## RhTi2 (space group I4/mmm, #139), -1.5% uniaxial strain along [001]
GGA-PBEsol results
average volume per atom: 15 Å3/atom

## Mg2Fe2OTe3 (space group P-4m2, #115), spins 90° spiral
GGA-PBEsol results
net magnetization: 0.0 μB per atom

## Ga2AsBi (space group I-42d, #122), at 4.5 GPa
WC results
average volume per atom: 25 Å3/atom

## PbBi2FeO6 (space group R3, #146), R3 order with 29% unlike pairs
optPBE-vdW results
remark: doubtful: it includes the strain energy of another functional's geometry
formation energy per atom: -1.3 eV per atom

## Sc3CrN (space group Pm-3m)
MS2 results
remark: not the ground state
net magnetization: 1.1 μB per atom

## In3YN4 (space group Pm-3m, #221)
GGA-PBEsol results
density of states N(E) averaged over approximately E_F ± 0.2 eV: 0.097 states/eV per atom
Voigt–Reuss–Hill shear modulus: 104.8 GPa
isotropic Young's modulus in the Voigt–Reuss–Hill (VRH) scheme: 260.9 GPa
elastic stiffness coefficient c11: 291.0 GPa
elastic stiffness coefficient c12: 110.8 GPa
elastic stiffness coefficient c44: 115.9 GPa

## Ni6PdFe5 (space group Cmmm, #65), -1.5% uniaxial strain along [100]
MACE-MPA-0 (machine-learned potential) results
average volume per atom: 12 Å3/atom

## FeSi (space group P6/mmm)
RPA@PBEsol results
remark: doubtful: it includes the strain energy of another functional's geometry
formation energy per atom: -0.2 eV per atom
measured: FeSi (P213): formation enthalpy = -18.8 kcal/mol (293 K, aluminium solution calorimetry)

## Cd5S2Se2Te (space group C2/m, #12)
GGA-PBEsol results
formation energy per atom: -0.5 eV per atom

## NiBa3O4 (space group R-3c, #167), -0.5% biaxial strain in the (0001) plane
GGA-PBEsol results
net magnetization: 0.2 μB per atom

## Al3NiRu2 (space group P4/mmm, #123)
r2SCAN meta-GGA results
mass per unit volume: 7.376 g/cm³
mean nearest-neighbour distance: 2.543 angstrom
lattice constant a: 2.976 angstrom
unit-cell parameter c: 8.690 angstrom
avg. NN distance at the Ru site (8 neighbors): 2.561 angstrom

## NaAlTiSe4 (space group I-4)
GGA-PBEsol results
remark: doubtful
harmonic mean of the directional hole effective masses: 1.471 m0